First-principles data

r2SCAN meta-GGA run on amorphous In-Ga-Zn-O (In:Ga:Zn = 10:1:1), In atom (bonded to 6 O at 2.06 to 2.43 Å), defect-free, melt-quenched sample 1 (remark: such values missed their lab check, which had only other elements; a learned potential made the glass) finished: quadrupole coupling C_Q of ¹¹⁵In = -194 MHz, field-gradient asymmetry η = 0.73
DFT (PBEsol) run on Ir in Fm-3m, No. 225, fully relaxed (001)[110] shear deformation finished: true shear stress (at 1.4% shear strain) = 3.96 GPa, true shear stress (at 3.5% shear strain) = 9.77 GPa, true shear stress (at 7% shear strain) = 18.7 GPa
r2SCAN on HSE06 geometries run on baddeleyite-type HfO2, vacancy-vacancy pair (VO–VHf), charge -1, spin 1/2, on the O site with 3 Hf at a mean 2.08 Å, about C1 symmetry, nucleus: Hf with 7 O at 2.05 to 2.23 Å, 2.19 Å from the atom with the most spin (remark: this charge is never the stable one; the isotropic part lacks core polarization) finished: isotropic ¹⁷⁷Hf hyperfine coupling a = -19.7 MHz, axial ¹⁷⁷Hf hyperfine coupling b (A∥ = a + 2b) = -0.18 MHz
transition-state theory on HSE06-D3(BJ)//r2SCAN+rVV10 run on single-silanol-terminated (101) surface of α-cristobalite SiO2 with a hydroxyl density of 4.9 nm⁻², etch step (*O)SiF3 + HF(g) → *OH + SiF4(g) (HF breaking the last Si-O back bond), simulation box with 1.63 nm² in-plane area (remark: r2SCAN+rVV10 missed its lab check on barriers) finished: log10 of the rate of crossing the barrier in s⁻¹ (from the gas at 1 Torr, per free site, 25 °C) = -9.2, log10 of the rate of crossing the barrier in s⁻¹ (from the gas at 1 Torr, per free site, 250 °C) = -4.3, log10 of the rate of crossing the barrier in s⁻¹ (from the gas at 1 Torr, per free site, 600 °C) = -1.7, log10 of the rate constant of crossing the barrier in s⁻¹ (from the adsorbed state, 25 °C) = -7.6, log10 of the rate constant of crossing the barrier in s⁻¹ (from the adsorbed state, 250 °C) = 0.9, log10 of the rate constant of crossing the barrier in s⁻¹ (from the adsorbed state, 600 °C) = 5.4